Calculated properties

With r2SCAN+rVV10, we obtain for an isolated GaN(0001) slab of 2 cation planes built from the P6_3mc wurtzite phase (2×2 cell, with 1 × (N³⁻ added on the positive face and N³⁻ taken off on the negative face) per 35 Å² cell, faces named by its polarization as cut) (remark: not checked against measurements; the film left that phase as it relaxed, and what it became depends on the search; the phase may yet survive in DFT) an excess stress per face along the cell's 6.37 Å edge (positive if tensile) of 1.64 N/m, an excess stress per face perpendicular to the cell's 6.37 Å edge (positive if tensile) of 1.41 N/m and a magnitude of the shear excess stress per face along the cell's 6.37 Å edge of 0.19 N/m.